Computed values

BaSi2 (C2/m), (010) surface, 4.2 Å film by DFT-r2SCAN → density of electronic states g(E) within roughly 0.2 eV on either side of the Fermi level 0.176 states/eV per atom